Q: What does r²SCAN on r²SCAN+rVV10 geometries give for a Si atom (in Cl4Si2; bonded to Cl and Si, and to 2 O of the surface) of the adsorbed product of the step O-H* + O-Si(SiCl3)Cl2* → (O)2Si(SiCl3)Cl* + HCl (earlier: Si2Cl6 binds at O-H and loses Cl as HCl; SiCl3 = trichlorosilyl) on amorphous SiO2 with 4.1 OH per nm² (coverage 0.69 per nm²) (remark: one small patch, and a learned potential made the glass; the surface is metastable, as it has a lower form; the product may have lower forms)?
A: The Bader charge of Si (ground state) is 2.51 e, the Bader charge of Si (with the core hole, counting its charge) is 1.95 e and the adsorbate's gain of Bader electrons with the core hole (which overstates the charge transfer) is 0.38.

Task: estimate the r²SCAN on r²SCAN+rVV10 geometries result for a surface Si atom (bonded to Cl and 2 Si, and to O of the adsorbate; 1.9 Å below the adsorbate-free surface's top heavy atom) beside reacted benzaldehyde (inserted into a surface Si-Si bond) on Si(100)-(2×1):Cl with Cl–Si–Si–Cl dimers (coverage 0.85 per nm²) (remark: other products may be lower).
Answer: Bader charge of Si (ground state) 1.50 e and Bader charge of Si (with the core hole, counting its charge) 0.65 e